## c-boron nitride, vacancy–carbon defect pair (V_N–C_N), charge -1, spin 1/2, about Cs symmetry, nucleus: B with 3 N at 1.53 to 1.64 Å, 2.62 Å from the atom with the most spin, mean of 2 alike
DD-PBE0 on HSE06 geometries results
isotropic ¹¹B hyperfine coupling constant: 109 MHz
A_dip(¹¹B) (A∥ = A_iso + 2A_dip): 12.2 MHz
¹¹B quadrupolar coupling constant CQ: -0.69 MHz
atomic spin population (Voronoi partitioning): 0.165 electrons